First-principles data

We ran r2SCAN+U on Cs₃K₂Ni₃F₁₁ (space group P4mm, tetragonal) and found that its volume per atom is 16.3 Å3/atom.

When K2Mg2BiSb (space group P4mm) is calculated with DFT (PBE), the volume per atom is 33.5 Å3/atom.